* Ga₄SiGeTe₂ in I4̄: PET-OMat-S+D3(BJ) (machine-learned potential) transverse speed of sound in a polycrystal 2.366 km/s, elastic Debye temperature 263.9 K
* Zn₂AuZr, slab cut parallel to the (110) plane, thickness ≈ 9 Å, Cd substituted for the outermost Zn: PBEsol density of states within about 0.2 eV of the Fermi level 0.503 states/eV per atom
* CoSe in R3m, Bi substituting for Se, 1 in 15: r2SCAN lattice constant a 9.984 Å, lattice constant c 3.271 Å, mean distance from the doped site to its 5 nearest neighbours 2.579 Å, change in volume per atom 1.786 %
* ordered Ta₀.₅Nb₀.₅C in I4₁/amd, (001) facet, d_slab = 8.9 Å: vdW-DF density of states within about 0.2 eV of the Fermi level 0.364 states/eV per atom
* Ca3Cu3Zn8 in C2/m, Ni substituting for Zn (5-fold site), 1 in 16: r2SCAN substitution energy 0.40 eV
* Al₂GaIn₂As₅ in C2: SevenNet-0 (machine-learned potential) shear modulus (Hill average) 23.55 GPa, Young's modulus (Hill average) 61.60 GPa, Poisson's ratio (Hill average) 0.308, Vickers hardness (empirical estimate) 3.556 GPa, longitudinal speed of sound in a polycrystal 4.260 km/s, transverse speed of sound in a polycrystal 2.245 km/s
* CuNi₂Ru₂Fe in C2: r2SCAN (remark: not the ground state) density of states within about 0.4 eV of the Fermi level 1.088 states/eV per atom, spin polarisation near the Fermi level -8.84 %, largest spin moment on one atom 3.120 μB
* Ni₃PtCr in C2/m, (100) facet, d_slab = 6.3 Å: WC (remark: doubtful: it includes the strain energy of another functional's geometry) surface energy 2.68 J/m²
* Ta2CrRu3 in R-3m: PBEsol density 13.56 g/cm³, mean distance to the nearest neighbour 2.572 Å, lattice constant a 5.105 Å, lattice constant c 11.67 Å, mean distance from Ru to its 12 nearest neighbours 2.712 Å
* Al₆Fe in Cmcm, Cd(Al) (site 1 of 3), 1 of 24 replaced: HISS density of states within about 0.4 eV of the Fermi level 0.225 states/eV per atom
* Ru₂B₃ in P6₃/mmc, Ge(Ru), 1 of 16 replaced: BEEF-vdW (remark: doubtful: it includes the strain energy of another functional's geometry) substitution energy 4.88 eV
* Te₂Se in P6₃mc, two-dimensional (2D) nanosheet, 2 ML: r2SCAN+D4 (remark: doubtful) electron affinity 5.31 eV
* PrCu9Cd2 in P4/mbm: PBEsol (remark: doubtful) density of states within about 0.4 eV of the Fermi level 0.913 states/eV per atom
* InAu₂ in I4/mcm, (101) facet, d_slab = 9.1 Å: GAM computed band gap 0.00 eV
* Al₅CuTi₆ in Cmmm: LDA density of states within about 0.4 eV of the Fermi level 0.933 states/eV per atom
* ScGaAlInN4 in Pm: LAK (remark: doubtful: it includes the strain energy of another functional's geometry) energy of mixing from ScGaAl2N4 and ScGaIn2N4 in the Pm structure 60.05 meV/atom
* Mn2Pd6Ag in C2/m, (100) surface, 8.2 Å film: HSE03 (remark: not the ground state) computed band gap 0.00 eV
* HfSSe in P1, As(Se) (site 1 of 5), 1 of 10 replaced: PBEsol (remark: doubtful) net spin moment of the cell 0.195 μB, largest spin moment on one atom 0.072 μB
* IrTiSi in P6̄m2: HSE06 elastic constant C33 370.9 GPa, elastic constant C44 75.86 GPa, Poisson's ratio (Hill average) 0.320, longitudinal speed of sound in a polycrystal 5.884 km/s, transverse speed of sound in a polycrystal 3.029 km/s, elastic Debye temperature 417.3 K
* ordered LaP₀.₂As₀.₈ in Immm, (010) facet, d_slab = 6.1 Å: r2SCAN+D3(BJ)-ATM computed smallest direct gap 0.344 eV
* TlRbS in C2/m, (110) facet, d_slab = 4.2 Å: LDA (remark: doubtful: it includes the strain energy of another functional's geometry) surface energy 0.31 J/m²
* 2H-TaS2 in P63/mmc, P substituting for S, 1 in 16: r2SCAN+rVV10 (remark: doubtful: the cells may differ in a second way, such as a distortion that only some of them made, so their differences needn't come from the stated change) density of states within about 0.4 eV of the Fermi level 0.585 states/eV per atom
* VPdAg in C2/c: WC density of states within about 0.4 eV of the Fermi level 0.854 states/eV per atom
* InMg₂Ca₈ in Imm2, (100) facet, d_slab = 8.2 Å: HSE03 density of states within about 0.2 eV of the Fermi level 0.851 states/eV per atom
* Cd₆S₂Se₃Te in P3m1, In(Cd) (site 3 of 6), 1 of 24 replaced: PBEsol lattice constant a 4.297 Å, lattice constant c 21.08 Å, mean distance from the doped site to its 4 nearest neighbours 2.660 Å, change in volume per atom 0.747 %
* Sc2CrC2 in C2/m: MACE-MPA-0 (machine-learned potential) shear modulus (Hill average) 71.72 GPa, Young's modulus (Hill average) 179.8 GPa, Poisson's ratio (Hill average) 0.253, longitudinal speed of sound in a polycrystal 7.284 km/s, transverse speed of sound in a polycrystal 4.186 km/s, elastic Debye temperature 581.9 K
* Sn₂CdPb₃Se₆ in P1, Bi(Pb) (site 1 of 3), 1 of 6 replaced: rev-vdW-DF2 (remark: doubtful: it includes the strain energy of another functional's geometry) substitution energy 0.93 eV
* Cr3Pd7 in C2/m, (110) surface, 14.9 Å film: PBEsol (remark: not the ground state) work function 4.75 eV
* SrSb₂ in P2₁/m, (110) facet, d_slab = 12.7 Å: HSE06 computed band gap 0.00 eV
* TiHf₂GeO₈ in Pmmm: LDA computed widest gap near the Fermi level 1.475 eV, computed gap between filled and empty levels 1.475 eV
* Rh₃MgCa₂, slab cut parallel to the (101̄0) plane, approximately 10 Å thick, indexed in the ordered unit cell, with Sr on the outermost Ca sites: HISS work function 2.57 eV
* Zn₈NbTi₃ in P3m1, Ni(Zn) (site 1 of 4), 1 of 24 replaced: PBEsol substitution energy -0.15 eV